Calculated properties

Formula, Space group, Method, Result
Ca2HgPd2, Immm, DFT-r2SCAN, plasma frequency 5.17 eV; rms Fermi velocity 7.39 ×10⁵ m/s; resistivity times mean free path 14.3 ×10⁻¹⁶ Ω m²; lowest plasma frequency 4.51 eV; highest plasma frequency 6.16 eV; resistivity times mean free path along best axis 10.5 ×10⁻¹⁶ Ω m²
Al9Fe3Y, C2/m, DFT-r2SCAN, plasma frequency 3.28 eV; rms Fermi velocity 4.40 ×10⁵ m/s; resistivity times mean free path 22.6 ×10⁻¹⁶ Ω m²; lowest plasma frequency 3.00 eV; highest plasma frequency 3.70 eV; resistivity times mean free path along best axis 17.6 ×10⁻¹⁶ Ω m²
Heusler LiNi2Sn, -, DFT-r2SCAN, plasma frequency 6.48 eV; rms Fermi velocity 6.06 ×10⁵ m/s; resistivity times mean free path 7.35 ×10⁻¹⁶ Ω m²
Co3CuGe4La2, P-4m2, DFT-r2SCAN, plasma frequency 2.52 eV; rms Fermi velocity 2.58 ×10⁵ m/s; resistivity times mean free path 21.8 ×10⁻¹⁶ Ω m²; lowest plasma frequency 1.57 eV; highest plasma frequency 2.88 eV; resistivity times mean free path along best axis 17.5 ×10⁻¹⁶ Ω m²